Formula & Space group & System & Functional & Remark & Result \\
\hline
(101) surface of α-cristobalite SiO2 with 4.9 NH2 groups per nm² & - & band of the rock of NH2 bonded to Si (4 modes per cell) at the reacting site after the step N-H* + HfCl4 → N-HfCl3* + HCl, 1.6 nm² per periodic cell & PBEsol & not checked against measurements; one of several forms of this termination; the product may have lower forms; less sure, as it couples to atoms that were held; rough, from few k-points & in-plane IR intensity per cell (x + y) 480 km/mol \\
Mg2Ni3P & R-3m & - & RPBE & not checked against measurements & resistivity–mean free path product for transport along a, constant-λ approximation 16.4 ×10⁻¹⁶ Ω m²; ρλ along the c axis at constant λ 6.25 ×10⁻¹⁶ Ω m²; direction-averaged ρ₀λ product (constant mean free path approximation) 10.6 ×10⁻¹⁶ Ω m² \\